First-principles data

At the DFT-HSE06 level, nitrogen at the oxygen position paired with copper at an interstitial site in monoclinic HfO2 [P21/c] (charge -1, spin 1/2, on the O site with 4 Hf at a mean 2.20 Å, about C1 symmetry, nucleus: O with 1 Cu at 1.97 Å and 3 Hf at 2.10 to 2.20 Å, 1.97 Å from the atom with the most spin) (remark: this charge is never the stable one) shows a ¹⁷O isotropic hyperfine coupling constant of -23.2 MHz, a uniaxial hyperfine constant b of the oxygen-17 nucleus (A∥ = a + 2b) of -10.4 MHz, a ¹⁷O quadrupolar coupling constant C_Q of -1.76 MHz, a quadrupolar asymmetry parameter η_Q of 0.68, a net spin within the atom's Voronoi cell of 0.064 electrons and a s-orbital spin population in the atom's PAW sphere of 0.003 electrons.
According to PBEsol on HSE06 geometries, nitrogen at the oxygen position paired with the magnesium vacancy in MgO (charge 0, spin 1/2, about Cs symmetry, nucleus: O with 6 Mg at 1.96 to 2.16 Å, 3.24 Å from the atom with the most spin) (remark: this charge is never the stable one) has a ¹⁷O isotropic hyperfine coupling constant of -3.36 MHz, a uniaxial hyperfine constant b of the oxygen-17 nucleus (A∥ = a + 2b) of -2.35 MHz, a ¹⁷O quadrupolar coupling constant C_Q of -0.49 MHz and a net spin within the atom's Voronoi cell of 0.014 electrons.
At the DFT-HSE06 level, magnesium at the aluminum position paired with zinc at the aluminum position in alpha-Al2O3 [R-3c] (charge +1, spin 3/2, about C1 symmetry, nucleus: O with 3 Al at 1.88 to 2.05 Å, 6.18 Å from the atom with the most spin) shows a ¹⁷O isotropic hyperfine coupling constant of -13.7 MHz, a uniaxial hyperfine constant b of the oxygen-17 nucleus (A∥ = a + 2b) of -35.4 MHz, a ¹⁷O quadrupolar coupling constant C_Q of -11.5 MHz, a quadrupolar asymmetry parameter η_Q of 0.24, a net spin within the atom's Voronoi cell of 0.659 electrons and a s-orbital spin population in the atom's PAW sphere of 0.010 electrons.
At the PBEsol on HSE06 geometries level, boron at the silicon position paired with zirconium at the silicon position in alpha-quartz SiO2 [P3221] (charge 0, spin 1/2, about C1 symmetry, nucleus: O with 1 B at 1.48 Å and 1 Zr at 2.06 Å, with the most spin) shows a ¹⁷O isotropic hyperfine coupling constant of -31.0 MHz, a uniaxial hyperfine constant b of the oxygen-17 nucleus (A∥ = a + 2b) of -80.6 MHz, a ¹⁷O quadrupolar coupling constant C_Q of -7.97 MHz and a net spin within the atom's Voronoi cell of 0.529 electrons.
According to r2SCAN on HSE06 geometries, aluminum at the hafnium position paired with yttrium at the hafnium position in ordered Hf0.5Zr0.5O2 [Pc] (polar orthorhombic phase, Hf and Zr in alternate (001) planes, charge -1, spin 1/2, about C1 symmetry, nucleus: O with 1 Al at 1.90 Å, 1 Zr at 2.33 Å and 1 Y at 2.56 Å, with the most spin) (remark: this charge is never the stable one; in a test radical the isotropic part was over 25% off the all-electron value) has a ¹⁷O isotropic hyperfine coupling constant of -88.5 MHz and a uniaxial hyperfine constant b of the oxygen-17 nucleus (A∥ = a + 2b) of -102 MHz.
According to DFT-HSE06, silicon at the lanthanum position paired with zirconium at the lanthanum position in hexagonal La2O3 (charge +1, spin 1/2, about Cs symmetry, nucleus: O with 5 La at 2.45 to 2.89 Å, 3.31 Å from the atom with the most spin, mean of 2 alike) (remark: this charge is never the stable one) has a ¹⁷O isotropic hyperfine coupling constant of -6.87 MHz, a uniaxial hyperfine constant b of the oxygen-17 nucleus (A∥ = a + 2b) of -1.27 MHz, a ¹⁷O quadrupolar coupling constant C_Q of 0.97 MHz, a quadrupolar asymmetry parameter η_Q of 0.37, a net spin within the atom's Voronoi cell of 0.016 electrons and a s-orbital spin population in the atom's PAW sphere of 0.001 electrons.
According to PBEsol on HSE06 geometries, Cr on Zr's site in monoclinic ZrO2 [P21/c] (charge -2, spin 2, about C1 symmetry, nucleus: O with 3 Zr at 2.06 to 2.15 Å, 3.32 Å from the atom with the most spin) has a ¹⁷O isotropic hyperfine coupling constant of -1.33 MHz, a uniaxial hyperfine constant b of the oxygen-17 nucleus (A∥ = a + 2b) of -0.54 MHz, a ¹⁷O quadrupolar coupling constant C_Q of -0.51 MHz and a net spin within the atom's Voronoi cell of 0.018 electrons.
At the DD-PBE0 on HSE06 geometries level, carbon at the oxygen position in β-Ga2O3 [C2/m] (charge -1, spin 1/2, on the O site with 3 Ga at a mean 1.87 Å, about Cs symmetry, nucleus: O with 3 Ga at 1.84 to 1.96 Å, 2.99 Å from the atom with the most spin) shows a ¹⁷O isotropic hyperfine coupling constant of -14.1 MHz, a uniaxial hyperfine constant b of the oxygen-17 nucleus (A∥ = a + 2b) of -4.26 MHz, a ¹⁷O quadrupolar coupling constant C_Q of 6.70 MHz and a net spin within the atom's Voronoi cell of 0.031 electrons.
At the DD-PBE0 on HSE06 geometries level, gallium at the indium position paired with gallium at the indium position in c-In2O3 (charge +1, spin 1/2, on the In site with 6 O at a mean 2.18 Å and the In site with 6 O at a mean 2.19 Å, about C1 symmetry, nucleus: O with 4 In at 2.13 to 2.27 Å, 2.65 Å from the atom with the most spin) shows a ¹⁷O isotropic hyperfine coupling constant of -10.9 MHz, a uniaxial hyperfine constant b of the oxygen-17 nucleus (A∥ = a + 2b) of -14.2 MHz, a ¹⁷O quadrupolar coupling constant C_Q of -1.28 MHz and a net spin within the atom's Voronoi cell of 0.079 electrons.
According to r2SCAN on HSE06 geometries, aluminum at the yttrium position paired with hydrogen at an interstitial site in cubic Y2O3 (charge 0, spin 1/2, on the Y site with 6 O at a mean 2.28 Å, about C1 symmetry, nucleus: O with 4 Y at 2.27 to 2.28 Å and 1 H at 2.59 Å, 2.59 Å from the atom with the most spin) (remark: this charge is never the stable one; in a test radical the isotropic part was over 25% off the all-electron value) has a ¹⁷O isotropic hyperfine coupling constant of -14.5 MHz and a uniaxial hyperfine constant b of the oxygen-17 nucleus (A∥ = a + 2b) of -7.05 MHz.
According to r2SCAN on HSE06 geometries, Tc on Ti's site in rutile TiO2 [P42/mnm] (charge +2, spin 1/2, about C2 symmetry, nucleus: O with 3 Ti at 1.87 to 2.00 Å, 4.6 Å from the atom with the most spin, mean of 4 alike) (remark: in a test radical the isotropic part was over 25% off the all-electron value) has a ¹⁷O isotropic hyperfine coupling constant of -1.02 MHz and a uniaxial hyperfine constant b of the oxygen-17 nucleus (A∥ = a + 2b) of -0.42 MHz.
At the r2SCAN on HSE06 geometries level, oxygen at the nitrogen position paired with silicon at the aluminum position in AlN (charge -1, spin 1/2, about Cs symmetry, nucleus: O with 3 Al at 1.75 to 1.82 Å, part of the defect, 2.73 Å from the atom with the most spin) (remark: in a test radical the isotropic part was over 25% off the all-electron value) shows a ¹⁷O isotropic hyperfine coupling constant of 6.89 MHz and a uniaxial hyperfine constant b of the oxygen-17 nucleus (A∥ = a + 2b) of -3.83 MHz.
According to DD-PBE0 on HSE06 geometries, Hf on Ge's site next to Si on Ge's site in α-quartz GeO2 [P3121] (charge +1, spin 1/2, about C1 symmetry, nucleus: O with 1 Si at 1.69 Å and 1 Hf at 2.10 Å, with the most spin) (remark: HSE06, which gave the structure, may spread the hole too far) has a ¹⁷O isotropic hyperfine coupling constant of -53.0 MHz, a uniaxial hyperfine constant b of the oxygen-17 nucleus (A∥ = a + 2b) of -125 MHz, a ¹⁷O quadrupolar coupling constant C_Q of -14.0 MHz and a net spin within the atom's Voronoi cell of 0.833 electrons.